Simulation summary

Formula, Method, Remark, Result
amorphous Al₀.₃₂Ta₀.₀₇Te₀.₆₁Ox, r²SCAN+rVV10, a learned potential made the glass; this method failed its lab check; its conductivities tend to be low, Allen–Feldman κ at 100 K 0.309 W m⁻¹ K⁻¹; Allen–Feldman κ at 150 K 0.404 W m⁻¹ K⁻¹; Allen–Feldman κ at 200 K 0.469 W m⁻¹ K⁻¹; Allen–Feldman κ at 250 K 0.517 W m⁻¹ K⁻¹; Allen–Feldman κ at 400 K 0.596 W m⁻¹ K⁻¹; Allen–Feldman κ at 500 K 0.622 W m⁻¹ K⁻¹
amorphous Si₀.₅₅Sr₀.₂₄Na₀.₂₁Ox, r²SCAN+rVV10, a learned potential made the glass; this method failed its lab check; its conductivities tend to be low, Allen–Feldman κ at 100 K 0.373 W m⁻¹ K⁻¹; Allen–Feldman κ at 150 K 0.475 W m⁻¹ K⁻¹; Allen–Feldman κ at 200 K 0.542 W m⁻¹ K⁻¹; Allen–Feldman κ at 250 K 0.589 W m⁻¹ K⁻¹; Allen–Feldman κ at 400 K 0.673 W m⁻¹ K⁻¹; Allen–Feldman κ at 500 K 0.705 W m⁻¹ K⁻¹
"amorphous Hf-Lu-Sr-O-N (cation ratio Hf:Lu:Sr = 85:9:6, N/(N+O) = 0.5)", r²SCAN+rVV10, a learned potential made the glass; this method failed its lab check; its conductivities tend to be low, Allen–Feldman κ at 100 K 0.412 W m⁻¹ K⁻¹; Allen–Feldman κ at 150 K 0.549 W m⁻¹ K⁻¹; Allen–Feldman κ at 200 K 0.655 W m⁻¹ K⁻¹; Allen–Feldman κ at 250 K 0.733 W m⁻¹ K⁻¹; Allen–Feldman κ at 400 K 0.862 W m⁻¹ K⁻¹; Allen–Feldman κ at 500 K 0.902 W m⁻¹ K⁻¹
"amorphous Ge–Sb–Te–Se (8 at.% Ge, 29 at.% Sb, 10 at.% Te and 53 at.% Se)", r²SCAN+rVV10, a learned potential made the glass; this method failed its lab check; its conductivities tend to be low, Allen–Feldman κ at 600 K 0.157 W m⁻¹ K⁻¹